crystal, space group, method, volume [Å³/atom]
Mo2Si2N5, R3m, DFT-r2SCAN, 10